Simulation summary

[r2SCAN+rVV10 with HSE06 band edges + a polaron self-interaction correction] hexagonal BN, Zn on B's site (remark: such peaks were too low in GaN; this method missed its lab check on levels): emission peak if radiative (electron capture at charge 0) = 2.48 eV
[r2SCAN+rVV10] P42/nmc-phase ZrO2 with 6.25% Si cation substitution and uncompensated vacancies on 3.12% of the O sites, no applied stress, one SQS realization with cell contents Zr30Si2O62: density = 5.929 g/cm³, effective polar phonon frequency = 236 cm-1
[rev-vdW-DF2] O-transfer step from adsorbed MoO2 to the Mo(111) surface, MoO2* → MoO* + O* (remark: this method puts whole depositions too far uphill): reaction energy (each species adsorbed separately) = 0.47 eV
[optB88-vdW//rev-vdW-DF2] the reaction Ru(chd)(CO)2* → Ru(chd)(CO)* + CO* on Ru(0001), chd: 1,3-cyclohexadiene (remark: the same calculation in rev-vdW-DF2 missed its lab check): activation barrier from the adsorbed reactant = 0.23 eV
[r2SCAN] monoclinic (P21/c) ZrO2 with Y on 3.12% of the cation sites, Sc on 3.12% of the cation sites and compensating vacancies on 1.56% of the O sites, stress-free, one quasi-random Zr30YScO63 cell (remark: not checked against measurements): mean optical permittivity = 4.78
[scalar-relativistic r2SCAN] pair of neutral Si and Os atoms in vacuum, lowest electronic state found, relative to the separated-atom limit (remark: not checked against measurements; lacks spin-orbit coupling, which matters here): interaction energy (0.9 Å apart) = 186.1 eV, interaction energy (1 Å apart) = 115.1 eV, interaction energy (1.1 Å apart) = 71.31 eV, interaction energy (1.2 Å apart) = 44.17 eV, interaction energy (1.3 Å apart) = 27.16 eV, interaction energy (1.4 Å apart) = 15.49 eV
[HSE06] interstitial oxygen in an m-HfO2(010) stack contacted on both sides by TiN(001) electrodes, with an O excess of 7.5 nm⁻², in the outermost atomic layer of the electrode at interface 2, areal density 9.4×10¹³ cm⁻² (remark: one site in one model; the defect moves or rebonds away from this site): Bader charge of the O atom = -1.32 e
[LDA] polar orthorhombic ZrO2 (space group Pca2_1) with 12.5% of the cations replaced by Al and 6.25% of the anions replaced by F, no applied stress, one SQS realization with cell contents Zr28Al4O60F4 (remark: not checked against measurements; the polar phase is strongly distorted; a more distorted form of the stress-free polar phase is lower): mean optical permittivity = 5.10
[transition-state theory on r2SCAN+rVV10] TiN(100) (clean surface), reaction RuO4 → RuO3* + O* at a full inhibitor layer of ethanethiol (bound by EtSH → C2H5S* + ½ H2; 5.0 per nm²), less one molecule per cell,, 10 Pa gas pressure, 1.78 nm² cell (remark: not checked against measurements; its electronic state is in doubt; other bonds change too; the inhibitors move aside, over an unknown barrier; with estimated vibrations): Arrhenius activation energy of the reaction from the adsorbed state (250 °C) = 1.18 eV, log10 of the prefactor of the reaction from the adsorbed state in s⁻¹ (250 °C) = 13.2, log10 of the rate constant of the reaction from the adsorbed state in s⁻¹ (250 °C) = 1.8, log10 of the reverse rate constant in s⁻¹ (250 °C) = 9.9, log10 of the forward rate per site in s⁻¹, ignoring the reverse reaction (250 °C) = 1.8
[r2SCAN ΔSCF on r2SCAN+rVV10 geometries] Si(100)-(2×1) slab with one NH2 at the same end of every dimer in a row and one H at the opposite end, Cl atom (in ClMoO2; bonded to Mo) of the adsorbed product of the step N-H* + MoO2Cl2 → N-MoO2Cl* + HCl, surface concentration Γ = 0.85 nm⁻² (remark: not checked against measurements; the product may have lower forms; less sure, as electrons probably drifted into a level that the hole pulls down): core-level Cl 2p3/2 binding-energy shift (relative to Cl bonded to Mo in gaseous MoO2Cl2) = -2.89 eV, final-state (screening) part of the Cl 2p3/2 shift (relative to Cl bonded to Mo in gaseous MoO2Cl2) = -1.52 eV
[ωB97M-V//ωB97X-D3(BJ)] gas-phase reaction Mo(CO)5 + Si(OH)2(OSiH3)2 → MoH(OSi(OH)(OSiH3)2)(CO)5, second reactant: a molecular model of a geminal silanol; surface modeled: silica: Eckart tunneling factor at the highest transition state (100 °C) = 2.8, Eckart tunneling factor at the highest transition state (200 °C) = 1.8, Eckart tunneling factor at the highest transition state (300 °C) = 1.5, Eckart tunneling factor at the highest transition state (400 °C) = 1.3
[PBEsol + Kubo-Greenwood] Pd2Si (space group P-62m), randomly placed Si vacancies, 12.2 per 100 lattice sites, or 37% of the Si sites, atoms at rest, averaged over directions (remark: not checked against measurements; part may come from the host's own distortion; the lattice partly rebuilt itself on relaxing; a cell changed shape, which a film might not allow): residual resistivity = 92.5 μΩ cm, residual resistivity per defect concentration = 7.6 μΩ cm per % of sites
[DD-r2SCAN] beta-Si3N4, V_{Si}–H_{i} complex, global-minimum configuration found for each charge state (remark: not checked against measurements): lowest principal value of the elastic dipole (positive if it expands the crystal) (charge -3, Fermi level at the valence band top) = 2.7 eV, middle principal value of the elastic dipole (positive if it expands the crystal) (charge -3, Fermi level at the valence band top) = 10.0 eV, highest principal value of the elastic dipole (positive if it expands the crystal) (charge -3, Fermi level at the valence band top) = 13.3 eV
[HSE06 on r2SCAN geometries] InGaZnO4 (amorphous, low density, 5.53 g/cm³), O atom (bonded to 1 In, 1 Ga and 2 Zn at 1.94 to 2.17 Å), quenched structure 3, no defects (remark: such values missed their lab check; a learned potential made the glass; the sign means little, as η is near 1): quadrupole coupling C_Q of ¹⁷O = -2.43 MHz
[r2SCAN on r2SCAN+rVV10 geometries] pristine GaAs (110) facet, C atom (in C2H6In; bonded to 3 H and In; one of 2 alike) of reacted InMe3 (split into C2H6In (on As) and CH3 (on Ga)), surface concentration Γ = 0.74 nm⁻² (remark: other products may be lower): Bader charge of C (ground state) = -0.44 e, Bader charge of C (with the core hole, counting its charge) = -1.22 e, adsorbate's gain of Bader electrons with the core hole (which overstates the charge transfer) = 0.28
[r2SCAN] bcc-Mo(110)/MoO2/bcc-Mo(110) with a roughly 7 Å melt-quenched MoO2 layer, small samples, N = 3, lowest-energy one taken, film stack named from the bottom layer upward, close-packed directions parallel (remark: this method missed its lab check; a learned potential made the glass; the film has reacted with the leads): rigid work of separation (at the weakest rigid cut) = 2.06 J/m², relaxed work of separation (at the weakest rigid cut) = 1.08 J/m², rigid work of separation (between the lower Mo and the MoO2) = 5.60 J/m², rigid work of separation (between the MoO2 and the upper Mo) = 6.31 J/m²
[r2SCAN+rVV10] free-standing Hf0.5Zr0.5O2 slab (parent phase: polar orthorhombic Pca21, orientation: (110), cation layers: 8), polar c axis, layer-by-layer Hf/Zr ordering, 4 adsorbed H2O per face per 37 Å² surface unit cell (remark: this method missed its lab check): surface energy (mean of both faces, relative to the crystal and free H2O at 0 K) = -0.68 J/m², energy change from the bare film (per H2O taken up, negative if favorable) = -1.520 eV
[r2SCAN-D4//ωB97X-D3(BJ)] gas-phase dissociative electron attachment e⁻ + AlH3(PMe3) → AlH3⁻ + PMe3 (remark: not checked against measurements): thermochemical threshold energy at 0 K = 0.67 eV
[HSE06] V_O–H complex near the a-HfO2/a-In2O3 interface, 1.0 Å from interface 1 on the amorphous HfO2 side (remark: one site in one model; the passivant doesn't stay bonded at the defect; its depth differs with its charge): net spin moment (charge state +3) = 0.00 μB, length of the H atom's shortest bond, to O (charge state +3) = 0.977 Å, intrinsic atomic orbital (IAO) charge of the H atom (charge state +3) = 0.37 e
[HSE06] orthorhombic ScRhGe (space group Pnma), r2SCAN-relaxed structure, b < a < c: product ρλ of resistivity and mean free path (constant mean free path, along a) = 45.9 ×10⁻¹⁶ Ω m², product ρλ of resistivity and mean free path (constant mean free path, along b) = 27.5 ×10⁻¹⁶ Ω m², product ρλ of resistivity and mean free path (constant mean free path, along c) = 34.5 ×10⁻¹⁶ Ω m², product ρλ of resistivity and mean free path (constant mean free path, from the conductivity's mean over directions) = 34.4 ×10⁻¹⁶ Ω m²
[rev-vdW-DF2] CHNH2* dissociation into CHNH* + H* on ScSi(010) (Sc/Si termination, c < a < b setting) (remark: this method missed its lab check): activation barrier from the adsorbed reactant = 0.81 eV
[rev-vdW-DF2] CH2CH(O)CH2NC adsorbed on Ni-terminated δ-Ni2Si(100) (axes b < a < c): shortest bond from adsorbate C to surface Ni = 1.81 Å, shortest bond from adsorbate O to surface Si = 1.69 Å, longest C-N bond length within the adsorbate = 1.43 Å, longest C-C bond length within the adsorbate = 1.54 Å, C-O bond length within the adsorbate = 1.44 Å
[rev-vdW-DF2//r2SCAN+rVV10] clean W(110), MoCl5 adsorbed on a full inhibitor layer of butyl(dimethylamino)dimethylsilane (bound by SiMe2(nBu)(NMe2) → SiC8H20N* + ½ H2; 2.0 per nm²), less one molecule per cell,, lateral cell area: 1.48 nm² (remark: not checked against measurements; its electronic state is in doubt): molecular adsorption energy (negative if bound) = -6.20 eV
[PBEsol ΔSCF on HSE06 geometries] Al2O3 film on the Al0.25Ga0.75N(0001) substrate, O atom (bonded to 1 Al at 1.87 Å and 2 Ga at 1.96 to 2.01 Å; 0.1 Å from the defect's centre; 1.5 Å into the Al0.25Ga0.75N from the interface at the Ga face (0001) of Al0.25Ga0.75N) at an N vacancy (charge +1; 1.5 Å into the Al0.25Ga0.75N from the interface at the Ga face (0001) of Al0.25Ga0.75N) in a stack (remark: atoms' shifts narrowly missed their lab check; one small model of the interface; the glass has partly ordered; includes a wider rearrangement of the stack; atoms move off their sites; includes this model's interface dipole): core-level O 1s binding-energy shift (relative to the mean line inside the amorphous Al2O3 without the defect) = 0.52 eV, initial-state part of the O 1s shift (relative to the mean line inside the amorphous Al2O3 without the defect) = 1.63 eV, final-state (screening) part of the O 1s shift (relative to the mean line inside the amorphous Al2O3 without the defect) = -1.11 eV